1. a-InGaZnO₄ (cooling rate 3 K/ps), Ga atom (bonded to 4 O; 2.70 Å from the defect) at interstitial H (charge +1; as a hydroxyl; nearest metals In at 2.6 Å, Zn at 2.6 Å, In at 2.6 Å, Ga at 2.7 Å and Zn at 2.9 Å): r2SCAN meta-GGA (remark: such values missed their lab check; a learned potential made the glass; includes a lasting rearrangement of the glass) C_Q(⁷¹Ga) 16.5 MHz, ηQ 0.78